Simulation summary

- magnesium oxide [#156]: r²SCAN bandgap pressure coefficient αP 43.0 meV/GPa, calculated volumetric deformation potential of the energy gap -5.38 eV, calculated direct-gap volume deformation potential aV -5.38 eV, bulk modulus 125 GPa; vs experiment: MgO (halite, Fm-3m): bulk modulus = 162 GPa
- Y2ScAlS6 [#146]: r²SCAN bandgap pressure coefficient αP 0.6 meV/GPa, calculated volumetric deformation potential of the energy gap -0.05 eV, calculated direct-gap volume deformation potential aV -1.04 eV, bulk modulus 77.1 GPa
- BaCa2Ti2H14 [#139]: r²SCAN bandgap pressure coefficient αP -4.8 meV/GPa, calculated volumetric deformation potential of the energy gap 0.28 eV, calculated direct-gap volume deformation potential aV -0.86 eV, bulk modulus 58.3 GPa
- CuC10N4H4S4Cl2 [#2]: r2SCAN+rVV10 bandgap pressure coefficient αP -45.8 meV/GPa, calculated volumetric deformation potential of the energy gap 0.67 eV, calculated direct-gap volume deformation potential aV 0.53 eV, bulk modulus 14.6 GPa